Computed values

Formula & Symmetry & System & Theory & Remark & Result & experiment \\
\hline
gallium antimonide (GaSb) & - & (110) slab, thickness ~11 Å, P replacing the outermost Sb atoms & PBE & - & valence band maximum below the vacuum level 4.7 eV & - \\
rhombohedral ordered Sc0.5In0.5N & R-3m, #166 & neutral Sc monovacancy, biaxially strained by -2% in the (0001) plane ({111} in cubic notation), cell of 28 atoms, elemental reference states & PBEsol & - & defect formation enthalpy ΔH_f 8.9 eV & - \\
In2GaSb3Te9 & - & sheet & PET-OMat-S (machine-learned potential) & doubtful: the cell and its end members may not have kept one structure & mixing energy relative to isostructural InSbTe3 and GaSbTe3 sheets -0.738 meV per atom & - \\
monoclinic Zn2AsBr & P2, #3 & - & SevenNet-l3i5 (machine-learned potential) & - & E_form -0.4 eV atom⁻¹ & - \\
Zn2Al5 & C2/m & - & PBE & - & shortest nearest-neighbor distance 2.793 angstrom & - \\
orthorhombic Na3AlGeSe & Ima2, #46 & (010) surface plane, 13.8 Å slab & PBE+D3(BJ) & - & electron affinity (EA) 2.2 eV & - \\
rhombohedral ordered Sn0.5Ge0.5 & R-3m, #166 & (0001) surface plane, H-terminated 7.1 Å slab & r2SCAN & - & electron affinity (EA) 4.3 eV & - \\
MnP-type platinum silicide & - & (001) surface plane, 6.0 Å slab & PBE & - & γ_surf 1.4 J/m² & - \\
SnPt2S2Se4 & C2 & - & PET-MAD-S 1.6+D3(BJ) (machine-learned potential) & - & Hill shear modulus 22.44 GPa; Young's modulus (Voigt–Reuss–Hill average) 57.02 GPa; ν_VRH 0.270 & - \\
wurtzite gallium phosphide & - & (10-10) surface plane, 6.6 Å slab & r2SCAN & - & electron affinity (EA) 3.8 eV & GaP (cubic, F-43m): electron affinity 3.8 eV \\
trigonal cesium rubidium tin fluoride CsRbSnF6 & P3m1, #156 & - & PBEsol & - & Hill shear modulus 10.68 GPa; Young's modulus (Voigt–Reuss–Hill average) 27.78 GPa; elastic stiffness constant C11 42.79 GPa; elastic stiffness constant C12 18.37 GPa; elastic stiffness constant C13 14.74 GPa & - \\
CdSiBi2 & I-42d & (110) surface, 9.2 Å film & PBEsol & - & γ_surf 0.4 J/m² & - \\
monoclinic Cd3ZnS2Se2 & Cm, #8 & (010) surface plane, 8.3 Å slab & PBEsol & - & electron affinity (EA) 4.2 eV & - \\
InS & - & P substituting for S in a sheet, 25% P & LAK & doubtful & valence band maximum below the vacuum level 6.2 eV & - \\
orthorhombic tridymite (silica) & C2221, #20 & (110) surface plane, 13.2 Å slab & PBE & - & valence band maximum below the vacuum level 6.5 eV & SiO2 (amorphous): ionisation energy 9.4 eV \\
Li2HCl & R-3m & - & r2SCAN & - & lowest zone-center optical phonon frequency (negative if imaginary) 201.7 cm^-1 & - \\